Chevrel-phase YbMo₆S₈ by DFT-r2SCAN => theoretical density 6.06 g/cc, signed distance to the hull of all other phases (positive above) -27 meV per atom, cohesion energy 5.00 eV atom⁻¹, total DOS at the Fermi energy 0.79 per eV per atom